Computed values

Hf$_{4}$CN in No. 109, (1 0 1) slab by r2SCAN meta-GGA (remark: on the second side of (101), next to Hf) → E$_{a}$(H$_{2}$* dissociation, r2SCAN) 0.05 eV, H$_{2}$ dissociated-state energy with the fragments next to each other (r2SCAN meta-GGA) -2.51 eV, transition-state (TS) energy for H$_{2}$ splitting at the r2SCAN level -0.27 eV
normal spinel magnesium indium sulfide, (3 1 1) slab by r2SCAN meta-GGA (remark: on (311), next to In and S) → E$_{a}$(H$_{2}$* dissociation, r2SCAN) 0.41 eV, dissociative adsorption barrier of gas-phase H$_{2}$ (r2SCAN) 0.21 eV, H$_{2}$ dissociated-state energy with the fragments next to each other (r2SCAN meta-GGA) -0.06 eV, transition-state (TS) energy for H$_{2}$ splitting at the r2SCAN level 0.21 eV
Cu$_{2}$Ge$_{3}$O$_{8}$ in No. 12, (1 0 0) slab by r2SCAN meta-GGA (remark: on (100), nearest to Cu and O) → E$_{a}$(H$_{2}$* dissociation, r2SCAN) 0.68 eV, dissociative adsorption barrier of gas-phase H$_{2}$ (r2SCAN) 0.528 eV, H$_{2}$ dissociated-state energy with the fragments next to each other (r2SCAN meta-GGA) -0.22 eV, transition-state (TS) energy for H$_{2}$ splitting at the r2SCAN level 0.53 eV
Dy3Hg5Tl in P63/mcm, (10-10) surface by r2SCAN meta-GGA (remark: on the DyHg2 side of (10−10), next to Dy) → E$_{a}$(H$_{2}$* dissociation, r2SCAN) 0.33 eV, dissociative adsorption barrier of gas-phase H$_{2}$ (r2SCAN) 0.092 eV, transition-state (TS) energy for H$_{2}$ splitting at the r2SCAN level 0.09 eV
Ti$_{3}$CSb in No. 63, (1 3 0) slab by r2SCAN meta-GGA (remark: on (130), next to Ti) → E$_{a}$(H$_{2}$* dissociation, r2SCAN) 0.02 eV, transition-state (TS) energy for H$_{2}$ splitting at the r2SCAN level -0.37 eV, H$_{2}$ dissociated-state energy with the fragments next to each other (r2SCAN meta-GGA) -0.77 eV
Be$_{2}$Si$_{2}$As$_{3}$P in No. 5, (3 0 $\bar{1}$) slab by r2SCAN meta-GGA (remark: on (30−1), nearest to As and Si) → E$_{a}$(H$_{2}$* dissociation, r2SCAN) 0.23 eV, dissociative adsorption barrier of gas-phase H$_{2}$ (r2SCAN) 0.157 eV, transition-state (TS) energy for H$_{2}$ splitting at the r2SCAN level 0.16 eV
Co3InN in Pm-3m, (100) surface by r2SCAN meta-GGA (remark: on the Co2N side of (100), next to Co) → E$_{a}$(H$_{2}$* dissociation, r2SCAN) 0.43 eV, dissociative adsorption barrier of gas-phase H$_{2}$ (r2SCAN) 0.35 eV, H$_{2}$ dissociated-state energy with the fragments next to each other (r2SCAN meta-GGA) 0.21 eV, transition-state (TS) energy for H$_{2}$ splitting at the r2SCAN level 0.35 eV
Y$_{3}$Pt$_{4}$Ge$_{6}$ in No. 11, (0 0 1) slab by r2SCAN meta-GGA (remark: on (001), next to Pt and Y) → E$_{a}$(H$_{2}$* dissociation, r2SCAN) 0.15 eV, transition-state (TS) energy for H$_{2}$ splitting at the r2SCAN level -0.03 eV, H$_{2}$ dissociated-state energy with the fragments next to each other (r2SCAN meta-GGA) -0.75 eV